NH3 adsorbed on bare Mo(110) (coverage 0.89 per nm², intact) was studied in vdW-DF2 (remark: the same calculation in r2SCAN+rVV10 missed its lab check), where its electronic adsorption energy ΔE_ads, exothermic negative equals -0.87 eV.

H2S adsorbed on bare Rh(111) (coverage 1.01 per nm², intact) was studied in vdW-DF2 (remark: the same calculation in r2SCAN+rVV10 missed its lab check; at best metastable, as a reacted form is lower in r2SCAN+rVV10), where its electronic adsorption energy ΔE_ads, exothermic negative equals -0.38 eV.

Mo(C6H6)2 on clean α-MoO3(010) (non-dissociative adsorption, θ = 0.77 nm⁻²) was studied in rev-vdW-DF2//r²SCAN+rVV10 (remark: not checked against measurements; its spin isn't that in which it was relaxed; the gap nearly closes, so it's sensitive to the cell and method; at best metastable, as a reacted form is lower in r2SCAN+rVV10), where its electronic adsorption energy ΔE_ads, exothermic negative equals -1.96 eV.

Within vdW-DF2, H2 adsorbed on bare Co(0001) (coverage 1.19 per nm², intact) (remark: the same calculation in r2SCAN+rVV10 missed its lab check; partly dissociated, with a bond stretched by over 18%; at best metastable, as a reacted form is lower in r2SCAN+rVV10) is found to have an electronic adsorption energy ΔE_ads, exothermic negative of 0.06 eV.